Computed values

## SnMoS2Se2 in Cm
LDA results
D(E) averaged from about 0.2 eV below to about 0.2 eV above E_F: 0.371 states/eV per atom

## orthorhombic InAlN2 (010) in Pmc21, orthorhombic, 5.8 Å film
CHGNet 0.3.0 (machine-learned potential) results
surface energy γ: 0.82 J/m^2

## monoclinic Sc3In2N5 (100) in C2/m, monoclinic, 9.2 Å film
PBEsol results
surface energy γ: 2.45 J/m^2

## Nb2CrCo3 in P63/mmc, Zn substituting for Cr, 25% Zn
r²SCAN results
unit-cell edge length a: 4.821 Å
c: 7.582 Å
mean dopant-site bond length (CN = 6): 2.418 Å
relative change in mean atomic volume: 0.495 %

## monoclinic CrMoO6 in Pm, monoclinic
PBE+D3(BJ) results
volumetric mass density: 3.420 g/cm^3
mean nearest-neighbour (NN) spacing: 1.671 Å
lattice constant b: 6.169 Å
lattice angle β of the conventional cell: 113.7 degrees
average bond length from Cr to its 4 closest atoms: 1.668 Å
average bond length from Mo to its 4 closest atoms: 1.797 Å

## WMoS2Se2 in P-6m2, Fe substituting for Mo, 1 in 4
LDA+U results
remark: doubtful: the moment doesn't fit the electron count, so bands are partly filled on this k-mesh
total magnetization of the cell: 2.909 μ_B
highest spin moment of any atom: 3.300 μ_B

## tetragonal K2La2ZrSn3O12 in I4mm, tetragonal
SevenNet-0 (machine-learned potential) results
highest Γ-point phonon frequency of the simulation cell: 769.7 cm^-1

## Ni3Sn2 in Pnma
PW91 results
D(E) averaged from about 0.4 eV below to about 0.4 eV above E_F: 0.590 states/eV per atom